[r2SCAN] Sr2Au3Ga4Bi (space group P-4m2, tetragonal): ε2 at 3 eV excluding the intraband (Drude) term = 13, ε2 at 5 eV excluding the intraband (Drude) term = 5.2
[r2SCAN] Ag5Cl5F2 (space group C2/m, monoclinic): Ag 4d electron count per atom (filled states) = 9.7, mean energy of the filled silver 4d states measured from the Fermi level = -2.44 eV, Cl 3p electron count per atom (filled states) = 5.5, mean energy of the filled chlorine 3p states measured from the Fermi level = -3.25 eV, F 2p electron count per atom (filled states) = 5.7, mean energy of the filled fluorine 2p states measured from the Fermi level = -3.36 eV
[r2SCAN] InIrSe3 (space group P3, trigonal): Ir–Se nearest-neighbor distance = 2.51 Å, In–Se nearest-neighbor distance = 2.70 Å, In–Ir nearest-neighbor distance = 2.80 Å
[r2SCAN+rVV10 shifted to the HSE06 gap] Rb2NpO2Cl4 (space group C2/m): n (λ = 589 nm, E at 41° to c) = 1.73, RI at 589 nm (vibration direction 31° from a) = 1.75, b-axis refractive index at 589 nm = 1.78
[r2SCAN+U] Mg2MnIrO6 (space group R3, rhombohedral): density of states at the Fermi energy including spin-orbit interaction = 0.23 per eV per atom
[r2SCAN] Fe11InO16 (space group Cmcm, orthorhombic), 57Fe Mössbauer spectrum: average isomer shift relative to α-Fe = 0.62 mm/s
[r2SCAN] Ba2Au4In3Ge (space group P-4m2): Au–Ge nearest-neighbor distance = 2.76 Å, Au–In nearest-neighbor distance = 2.76 Å, Ba–In nearest-neighbor distance = 3.62 Å
[r2SCAN] Zr5Pd (space group Cmmm, orthorhombic): ⟨V_Bader⟩(Zr) = 20.5 Å3, ⟨V_Bader⟩(Pd) = 26.0 Å3